{"formula": "hydroxylated m-HfO2(-111) (2.3 terminal and 2.3 bridging OH nm⁻²) after exchange of 1.5 OH nm⁻² for Br", "case": "1.31 nm^2 surface supercell", "xc": "r²SCAN+rVV10", "remark": "from a provisional projection", "mean Br-Hf ICOHP (added Br bonded to 1 Hf) [eV]": -3.07, "mean Br-Hf bond order ICOBI (added Br bonded to 1 Hf)": 0.53}